| Formula | Symmetry | Method | Result |
|---|---|---|---|
| rhombohedral Ti5Te8 | R3 | PBEsol | calculated band-gap energy 0.00 eV |
| tetragonal MnCrN2 | P4/mmm | r2SCAN | elastic shear modulus 160 GPa; modulus of elasticity 395 GPa |